Computed values

gas-phase dissociative ionization e⁻ + SiBr(OMe)2 → SiBr(OMe)⁺ + OCH3 + 2 e⁻
functional: PBE0-D3(BJ)//ωB97X-D3(BJ)
remark: not checked against measurements
thermodynamic threshold energy at 0 K: 11.67 eV

gas-phase dissociative ionization e⁻ + BH(NHMe)2 → BH(NHMe) + NHMe⁺ (rearranged) + 2 e⁻
functional: CCSD(T)//ωB97X-D3(BJ)
remark: not checked against measurements
thermodynamic threshold energy at 0 K: 11.19 eV

electron-induced dipolar dissociation of gaseous Ca(OH)₂ into Ca(OH)⁺ and OH⁻
functional: CCSD(T)//ωB97X-D3(BJ)
remark: not checked against measurements
thermodynamic threshold energy at 0 K: 8.48 eV

the gas-phase dissociative ionization e⁻ + SiHMeCl → SiMeCl⁺ + H + 2 e⁻
functional: r2SCAN-D4//ωB97X-D3(BJ)
remark: not checked against measurements
thermodynamic threshold energy at 0 K: 10.95 eV

gas-phase ion-pair formation e⁻ + TaCl4(StBu) → TaCl4⁻ + StBu⁺ (rearranged) + e⁻
functional: PBE0-D3(BJ)//ωB97X-D3(BJ)
remark: not checked against measurements; a ground state's spin is unsure
thermodynamic threshold energy at 0 K: 7.25 eV

gas-phase ion-pair formation e⁻ + Mg(allyl)2 → Mg(allyl)⁺ + allyl⁻ + e⁻
functional: CCSD(T)//ωB97X-D3(BJ)
remark: not checked against measurements
thermodynamic threshold energy at 0 K: 8.39 eV

gas-phase dissociative ionization e⁻ + Hf(SiMe3)(OMe)3 → Hf(OMe)3⁺ + SiMe3 + 2 e⁻
functional: ωB97M-V//ωB97X-D3(BJ)
remark: not checked against measurements
thermodynamic threshold energy at 0 K: 8.81 eV

gas-phase dissociative electron attachment e⁻ + WCl5(NCMe) → WCl4(NCMe) + Cl⁻, NCMe: acetonitrile
functional: ωB97M-V//ωB97X-D3(BJ)
remark: not checked against measurements
thermodynamic threshold energy at 0 K: -1.14 eV

the gas-phase dissociative ionization e⁻ + MoBr(CO)4 → Mo(CO)4 + Br⁺ + 2 e⁻
functional: ωB97M-V//ωB97X-D3(BJ)
remark: not checked against measurements
thermodynamic threshold energy at 0 K: 14.35 eV

gas-phase dissociative electron attachment e⁻ + IrMe(CO)4 → Ir(CO)4 + CH3⁻
functional: PBE0-D3(BJ)//ωB97X-D3(BJ)
remark: not checked against measurements
thermodynamic threshold energy at 0 K: 2.28 eV

dissociative ionization of gas-phase GeFBr by electron impact to give GeF⁺ + Br + 2e⁻
functional: CCSD(T)//ωB97X-D3(BJ)
remark: not checked against measurements
thermodynamic threshold energy at 0 K: 11.05 eV

gas-phase dissociative ionization e⁻ + AlF3(PMe3) → AlF2(PMe3) + F⁺ + 2 e⁻
functional: B2GP-PLYP-D3(BJ)//ωB97X-D3(BJ)
remark: not checked against measurements
thermodynamic threshold energy at 0 K: 24.45 eV

the gas-phase dissociative ionization e⁻ + Si(SH)4 → Si(SH)3⁺ + SH + 2 e⁻
functional: PBE0-D3(BJ)//ωB97X-D3(BJ)
remark: not checked against measurements
thermodynamic threshold energy at 0 K: 10.36 eV

ionizing electron–AlCl₂(OCH₂CF₃) collision in the gas phase that yields the AlCl₂ cation, a neutral OCH₂CF₃ fragment and 2 free electrons
functional: ωB97M-V//ωB97X-D3(BJ)
remark: not checked against measurements
thermodynamic threshold energy at 0 K: 12.82 eV

dissociative electron attachment to gas-phase MgClBr yielding Br⁻ and MgCl
functional: r2SCAN-D4//ωB97X-D3(BJ)
remark: not checked against measurements
thermodynamic threshold energy at 0 K: 0.76 eV

gas-phase dissociative ionization e⁻ + NiCpH → NiCp⁺ + H + 2 e⁻
functional: ωB97M-V//ωB97X-D3(BJ)
remark: not checked against measurements
thermodynamic threshold energy at 0 K: 9.67 eV

the gas-phase dissociative ionization e⁻ + MoH2F3 → MoHF3 + H⁺ + 2 e⁻
functional: ωB97M-V//ωB97X-D3(BJ)
remark: not checked against measurements
thermodynamic threshold energy at 0 K: 15.17 eV

dissociative electron attachment to gas-phase MoO₂HCl yielding O⁻ and Mo(O)HCl
functional: r2SCAN-D4//ωB97X-D3(BJ)
remark: not checked against measurements
thermodynamic threshold energy at 0 K: 5.07 eV

the gas-phase dissociative ionization e⁻ + GeH(NH2)2 → Ge(NH2)2 + H⁺ + 2 e⁻
functional: CCSD(T)//ωB97X-D3(BJ)
remark: not checked against measurements
thermodynamic threshold energy at 0 K: 14.76 eV

Ru–Br bond scission on electron attachment to gas-phase RuBr giving Ru⁻ and neutral Br
functional: r2SCAN-D4//ωB97X-D3(BJ)
remark: not checked against measurements; an atom's spin-orbit lowering may be too small
thermodynamic threshold energy at 0 K: 2.47 eV

gas-phase dissociative ionization e⁻ + Htriaz → (CH3)2CHNHNNC(CH3)2⁺ + H + 2 e⁻, parent molecule: 1,3-diisopropyltriazene
functional: ωB97M-V//ωB97X-D3(BJ)
thermodynamic threshold energy at 0 K: 9.27 eV

reaction CF₂ClI(g) + e⁻ → CF₂I⁻(g) + Cl(g)
functional: B2GP-PLYP-D3(BJ)//ωB97X-D3(BJ)
remark: not checked against measurements
thermodynamic threshold energy at 0 K: 0.89 eV

SnH₂⁻ + C₂H₄ channel of dissociative attachment to SnH₂(C₂H₄) in the gas phase
functional: B2GP-PLYP-D3(BJ)//ωB97X-D3(BJ)
remark: not checked against measurements
thermodynamic threshold energy at 0 K: -0.54 eV

reaction Se(SiH₃)₂(g) + e⁻ → Se(SiH₃)⁻(g) + SiH₃⁺(g) + e⁻
functional: PBE0-D3(BJ)//ωB97X-D3(BJ)
remark: not checked against measurements
thermodynamic threshold energy at 0 K: 8.83 eV